{"formula": "cubic Y2O3", "sg": "Ia-3", "case": "Si on Y's site next to Zr on Y's site, charge +1, spin 1/2, on the Y site with 6 O at a mean 2.28 Å and the Y site with 6 O at a mean 2.28 Å, about C1 symmetry, nucleus: Si with 4 O at 1.66 to 1.69 Å, part of the defect, 3.84 Å from the atom with the most spin", "xc": "PBEsol on HSE06 geometries", "remark": "this charge is never the stable one", "net spin on the atom (in its Voronoi cell) [electrons]": 0.007}
{"formula": "wurtzite-structured Al₀.₈₆Sc₀.₁₄N(0001) thin film with tungsten-terminated WN(0001) top and bottom electrodes shorted together", "case": "8 cation planes thick, ordered alloy with zigzag chains of the rarer cation, NiAs-type WN strained to fit the film, abrupt single-domain model, planes counted from the interface that the polarization points away from", "xc": "r2SCAN+rVV10", "remark": "not checked against measurements", "out-of-plane polar cation-anion offset in cation plane 7 [Å]": 0.58, "out-of-plane polar cation-anion offset in cation plane 8 [Å]": 0.62}
{"formula": "ZrSiO₄", "sg": "I4₁/amd", "case": "La atom occupying a Zr lattice site adjacent to a N atom occupying an O lattice site (La(Zr)–N(O)), charge 0, spin 1, about Cs symmetry, nucleus: N with 1 Si at 1.79 Å, 1 Zr at 2.29 Å and 1 La at 2.67 Å, part of the defect and with the most spin", "xc": "DD-PBE0 on HSE06 geometries", "remark": "the ground state is unsure", "isotropic ¹⁴N hyperfine coupling a [MHz]": 21.1, "axial ¹⁴N hyperfine coupling b (A∥ = a + 2b) [MHz]": -21.0, "quadrupole coupling eQVzz/h of ¹⁴N [MHz]": -5.29, "net spin on the atom (in its Voronoi cell) [electrons]": 1.700}
{"formula": "amorphous In-Zn-O with In:Zn = 1:2", "case": "O atom (of a hydroxyl; neighbours In at 2.22 Å (which has 6 O), In at 2.26 Å (6 O), Zn at 2.29 Å (5 O); H at 0.973 Å; 0.97 Å from the defect) at interstitial H (charge +1; as a hydroxyl; nearest metals Zn at 2.3 Å, Zn at 2.5 Å, In at 2.7 Å, In at 2.7 Å and In at 2.7 Å)", "xc": "r2SCAN", "remark": "such values missed their lab check; a learned potential made the glass", "quadrupole coupling C_Q of ¹⁷O [MHz]": -6.17, "field-gradient asymmetry η": 0.76}
{"formula": "wurtzite AlN", "sg": "P63mc", "case": "Hf on Al's site next to Mg on Al's site, charge 0, atom: Mg with 4 N at 1.99 to 2.07 Å, part of the defect", "xc": "r2SCAN ΔSCF", "remark": "such values missed their lab check, which had only other elements; the frozen core may make Mg's shifts 10 to 20% too large", "core-level Mg 2p binding-energy shift (relative to Mg on Al's site at charge -1) [eV]": 0.59, "initial-state part of the Mg 2p shift (relative to Mg on Al's site at charge -1) [eV]": 0.61, "final-state (screening) part of the Mg 2p shift (relative to Mg on Al's site at charge -1) [eV]": -0.02}
{"formula": "parallel-plate capacitor of wurtzite-type Al₀.₆₇Sc₀.₃₃N(0001) with both Mo(110) plates grounded", "case": "8 cation planes thick, ordered alloy with zigzag chains of the rarer cation, bcc Mo strained to fit the film, abrupt single-domain model, with Al in place of the metal of the electrode's first plane at its top interface", "xc": "r2SCAN+rVV10", "remark": "not checked against measurements; an electrode reconstructed; such voltages were far off in lab checks, mostly with the wrong sign", "built-in voltage (top electron barrier minus bottom, at zero displacement field) [V]": -0.20}
{"formula": "transformation of HCl plus GeF₂(OH)(OSiH₃) into SiH₃(OH) plus GeF₂Cl(OH) under aqueous conditions", "case": "undissociated molecules at 1 mol/L in pure water, no explicit solvent", "xc": "ωB97M-V/C-PCM//B3LYP-D4", "remark": "checked against only a few measurements", "Gibbs energy of reaction at 25 °C [kJ/mol]": -16.1}
{"formula": "Ir(111) with 0.25 ML of O in fcc hollows, (2×2)", "case": "band of the bend of CH bonded to two C and Ru (mixed with the bend of CH bonded to two C and Ir; the 3rd highest in wavenumber of 6 such; 3 modes per cell) at the reacting site after the step RuCp2 → Ru(C5H5)* + C5H5*, 1.0 nm² cell", "xc": "rev-vdW-DF2", "remark": "not checked against measurements; the product may have lower forms", "infrared intensity (per cell, field normal to the surface) [km/mol]": 0.5}
{"formula": "reaction Co(iPr-amd)2* → Co(iPr-amd)* + iPr-amd* on Co/Si-terminated CoSi(100) precovered with 1.9 N(CH3)2 per nm²", "case": "1.56 nm² cell, iPr-amd: N,N'-diisopropylacetamidinate", "xc": "rev-vdW-DF2", "remark": "this method missed its lab check on clean surfaces' barriers; the barrier may be far too high, as the path may not begin at the reactant's lowest pose; the surface itself rearranges; the layer rearranges into a higher form than its reference, and a lower one may exist; only an estimate, as no saddle converged", "energy of the transition state relative to the gas-phase reactant [eV]": -0.52}
{"formula": "non-crystalline In–Ga–Zn oxide with [In]:[Ga]:[Zn] = 5:1:3", "case": "O atom (neighbours Ga at 1.82 Å (which has 4 O), Zn at 1.99 Å (4 O), In at 2.10 Å (5 O); 2.57 Å from the defect) at an O vacancy (charge +2; the missing O was bonded to 2 In and 1 Ga; nearest metals In at 1.4 Å, In at 2.5 Å, Zn at 2.9 Å, Ga at 3.0 Å and Zn at 3.3 Å)", "xc": "r2SCAN with a full core hole", "remark": "such values missed their lab check; a learned potential made the glass; includes a lasting rearrangement of the glass", "shift of the onset of the O K-edge absorption (relative to the same atom without the defect) [eV]": -0.29, "shift of the centroid of the O K-edge absorption (relative to the same atom without the defect) [eV]": 0.10}
{"formula": "monoclinic HfO₂", "sg": "P2₁/c", "case": "Mg atom occupying a Hf lattice site adjacent to interstitial H (Mg(Hf)–Hᵢ), net spin 1 μB at charge 0 and 0 μB at charge -1", "xc": "r2SCAN", "remark": "one charge is never the lowest (negative U); this method missed its lab check", "transition level above valence band (0/-1) [eV]": 0.08, "transition level below conduction band (0/-1) [eV]": 4.51}
{"formula": "Ge(100)-2×1 saturated with one OH and one H per dimer (OH groups aligned on one side of the row)", "case": "band of the N-C stretch of CH3 bonded to N (mixed with the N-C stretch of CH2 bonded to C and N; the higher in wavenumber of 2 such; 3 modes per cell) at the reacting site after the step O-H* + Hf(NEtMe)4 → O-Hf(NEtMe)3* + HNEtMe, 1.3 nm² cell", "xc": "r2SCAN+rVV10", "remark": "not checked against measurements; the product may have lower forms", "infrared intensity (per cell, field normal to the surface) [km/mol]": 41}
{"formula": "polar Pca2₁ Hf₀.₅Zr₀.₅O₂ with cation-site fractions of 3.12% Al and 3.12% P", "case": "stress-free, one quasi-random Hf15Zr15AlPO64 cell, lowest unconstrained path found for polarization reversal in 32 formula units", "xc": "HSE06 on r2SCAN+rVV10 geometries", "remark": "the saddle is unconfirmed", "calculated band gap (at the transition state) [eV]": 5.59}
{"formula": "α-cristobalite SiO2(101) with 4.9 single silanols per nm²", "case": "band of the torsion of OH bonded to Si (mixed with the bend of OH bonded to Hf; the lower in wavenumber of 2 such; one mode per cell) at the reacting site after the step Hf-O-H* + GaMe3 → Hf-O-GaMe2* + CH4 (earlier: HfCl4 binds at O-H and loses Cl as HCl, then H2O replaces the grafted group's Cl with OH, releasing HCl (three times)), 1.6 nm² cell", "xc": "r2SCAN+rVV10", "remark": "not checked against measurements; the product may have lower forms", "infrared intensity (per cell, field normal to the surface) [km/mol]": 20}
{"formula": "amorphous In-Ga-Zn oxide (In:Ga:Zn = 2:3:1)", "case": "Ga atom (bonded to 4 O; 2.75 Å from the defect) at an O vacancy with one H 5.5 Å away (charge +1; as H on metal; the missing O was bonded to 1 In and 2 Ga; the metals nearest to the vacant site are Ga at 1.8 Å, Ga at 2.1 Å, In at 2.3 Å, Ga at 2.8 Å and Ga at 3.3 Å)", "xc": "r2SCAN", "remark": "such values missed their lab check; a learned potential made the glass; the sign means little, as η is near 1", "quadrupole coupling C_Q of ⁷¹Ga [MHz]": -16.9, "field-gradient asymmetry η": 0.91}
{"formula": "HfZrO4", "sg": "P-1", "case": "Ca on Zr's site, an ordered alloy, in the growth that favours it most, with chemical potentials relative to the elements of -5.74 eV for Ca and -9.04 eV for Zr", "xc": "r2SCAN with HSE06 band edges + a polaron self-interaction correction", "remark": "not checked against measurements", "formation energy with Fermi level at valence band top (charge -1) [eV]": 4.50}
{"formula": "SiO₂/Si(110) stack", "case": "added O atom (bonded to 2 Si at 1.61 to 1.65 Å with an angle of 138°; 0.7 Å into the Si from the interface) at interstitial O (charge 0; 0.7 Å into the Si from the interface) in a stack", "xc": "HSE06", "remark": "one small model of the interface", "intrinsic-atomic-orbital (IAO) charge of O (ground state) [e]": -0.91}
{"formula": "vacuum-separated ZrO₂ (100) slab containing 6 cation planes and constructed from the antipolar orthorhombic structure (space group Pbca)", "case": "indexed on a 10.1 × 5.3 × 5.1 Å cell, at -3% biaxial strain, bare", "xc": "r2SCAN+rVV10", "remark": "not checked against measurements; it may have no barrier to the lower form; only metastable", "surface stress along the cell's 4.93 Å edge (positive if tensile) [N/m]": 3.61, "surface stress perpendicular to the cell's 4.93 Å edge (positive if tensile) [N/m]": 5.84, "magnitude of the shear surface stress along the cell's 4.93 Å edge [N/m]": 0.41}
{"formula": "β-Si₃N₄(0001) functionalized with 6.0 NH₂ and 6.0 NH per square nanometer", "case": "reaction N-H* + N-Ti(OiPr)3* → (N)2Ti(OiPr)2* + iPrOH (later ligand exchange; following N-H* + Ti(OiPr)4 → N-Ti(OiPr)3* + iPrOH; the grafted Ti is bonded to one NH of the surface), 1.50 nm² cell", "xc": "HSE06-D3(BJ)//r2SCAN+rVV10", "calculated gap of the thin slab with its surface states (before the step) [eV]": 3.80, "highest occupied level of the slab (before the step, relative to vacuum) [eV]": -4.94, "lowest unoccupied level of the slab (before the step, relative to vacuum) [eV]": -1.14, "calculated gap of the thin slab with its surface states (at the transition state) [eV]": 3.82}
{"formula": "polar Pca2₁ ZrO₂ with cation-site fractions of 6.25% Y and 6.25% Nb", "case": "(001) film at +2% biaxial strain, one quasi-random Zr28Y2Nb2O64 cell, uniform polarization reversal through the tetragonal structure", "xc": "r2SCAN", "remark": "not checked against measurements; the tetragonal structure is no minimum here, so the path may pass by others", "energy of the reversed state relative to the start, with the dopants left in place [meV per formula unit]": -3.2, "spontaneous polarization (half the charge switched along c) [μC/cm²]": 40.2}
{"formula": "gaseous LaCp2(SH)", "case": "name: bis(cyclopentadienyl)(sulfanyl)lanthanum", "xc": "ωB97X-D3(BJ)", "zero-point energy [eV]": 4.812}
{"formula": "aqueous cleavage of the Si-Ge bond of Si(OH)-Ge at a corner of a ten-atom cage cut from silicon and capped with H, as on a (111) face, with Si elsewhere (a cluster model of SiGe) by HF2⁻", "case": "3 further explicit waters, etchant at 1 mol/L, an alternative to the lowest path found, associative path", "xc": "ωB97M-V/SMD//B3LYP-D4", "remark": "this method missed its lab check; ωB97M-V's barriers for Ge and SiGe are far above those from measured etch rates", "Gibbs energy barrier at 25 °C (largest rise from the reactants or any minimum reached first) [kJ/mol]": 68.2}
{"formula": "wurtzite GaN", "case": "Fe atom occupying a Ga lattice site adjacent to a Mg atom occupying a Ga lattice site (Fe(Ga)–Mg(Ga)), charge 0, spin 2, about Cs symmetry, nucleus: Mg with 4 N at 2.02 to 2.14 Å, part of the defect, 3.15 Å from the atom with the most spin", "xc": "PBEsol on HSE06 geometries", "remark": "the isotropic part lacks core polarization", "isotropic ²⁵Mg hyperfine coupling a [MHz]": -0.49, "axial ²⁵Mg hyperfine coupling b (A∥ = a + 2b) [MHz]": -0.13}
{"formula": "clean Mo(110) surface", "case": "surface Mo atom (bonded to 10 Mo, and to N of the adsorbate; 0.2 Å above the adsorbate-free surface's top heavy atom; one of 3 alike) beside intact adsorbed Zr(NEtMe)4, coverage 0.65 per nm²", "xc": "r2SCAN on r2SCAN+rVV10 geometries", "Bader charge of Mo (ground state) [e]": 0.11, "Bader charge of Mo (with the core hole, counting its charge) [e]": -0.34, "range of the initial-state Mo 3d5/2 shifts over the like atoms (highest less lowest) [eV]": 0.06}
{"formula": "SiH2CH3 adsorbed on Ni/Si-terminated NiSi(111) precovered with 1.9 (Cp) per nm²", "case": "1.54 nm² cell", "xc": "optB88-vdW//rev-vdW-DF2", "remark": "the same calculation in rev-vdW-DF2 missed its lab check on clean surfaces; the clean surface's cell may differ in width", "change in adsorption energy from the clean surface (positive if weaker) [eV]": -0.08}
{"formula": "TiC", "sg": "Fm-3m", "case": "phosphorus trapped by the titanium vacancy, P next to 4 C, host C displaced off the lattice sites", "xc": "r2SCAN", "vibrational energy ħω of P in the fixed host (lowest of three modes) [meV]": 56, "vibrational energy ħω of P in the fixed host (middle of three modes) [meV]": 59, "vibrational energy ħω of P in the fixed host (highest of three modes) [meV]": 69}
{"formula": "otherwise clean InN(10-10)", "case": "reaction OH* + H* → O* + H2(g) (elimination from an adsorbed fragment; the group's H leaves with the other site's H) at two bonded surface atoms (In-OH and N-H), 1.61 nm² cell", "xc": "RPBE//r2SCAN+rVV10", "remark": "not checked against measurements; a spin crossing wasn't calculated; its electronic state is in doubt; the path's product lies well above the lowest; the surface rearranged as it relaxed", "reverse barrier (from the adsorbed products) [eV]": 0.34}
{"formula": "diamond (C)", "case": "substitutional Be dopant adjacent to a substitutional Be dopant (Be(C)–Be(C)), charge 0, spin 1, about C3v symmetry, nucleus: C with 3 C at 1.51 to 1.52 Å and 1 Be at 1.77 Å, with the most spin, mean of 3 alike", "xc": "PBEsol on HSE06 geometries", "isotropic ¹³C hyperfine coupling a [MHz]": 29.5, "axial ¹³C hyperfine coupling b (A∥ = a + 2b) [MHz]": 13.7, "net spin on the atom (in its Voronoi cell) [electrons]": 0.233}
{"formula": "non-crystalline In–Ga–Zn oxide with [In]:[Ga]:[Zn] = 3:2:1", "case": "O atom (bonded to 1 In and 2 Zn at 1.89 to 2.06 Å), defect-free, quenched sample 3", "xc": "LAK on r2SCAN geometries", "remark": "such values missed their lab check; a learned potential made the glass", "quadrupole coupling C_Q of ¹⁷O [MHz]": 5.95}
{"formula": "bare Ta(110)", "case": "reaction F* + SiF3* → SiF4 (ligand's removal by a reducing agent's fragment; following SiF4 → SiF3* + F*; the grafted Si is bonded to three Ta of the surface), 1.23 nm² cell", "xc": "r2SCAN+rVV10", "zero-point correction to the activation barrier [eV]": -0.02}
{"formula": "2×1-reconstructed Si(100) surface with each dimer atom capped by a single hydrogen atom", "case": "reaction Si-H* + In(acac)3 → Si-In(acac)2* + Hacac (ligand exchange on a hydrogen-ended surface), 1.18 nm² cell", "xc": "r2SCAN+rVV10", "remark": "not checked against measurements; crowded by its periodic images", "activation barrier (from the adsorbed state) [eV]": 1.68, "transition-state energy (relative to the separated reactants) [eV]": 0.90, "reverse barrier (from the adsorbed products) [eV]": 1.52, "overall barrier (largest rise from any state to a later one, desorption included) [eV]": 1.68}
{"formula": "InF3(01-12)", "case": "reaction In(OiPr)2* + F* → In vacancy + InF(OiPr)2(g) at a top In atom (originally bonded to 6 F), 1.17 nm² cell", "xc": "RPBE//r2SCAN+rVV10", "remark": "not checked against measurements; a state may be metastable", "desorption energy of the etch product [eV]": 2.51}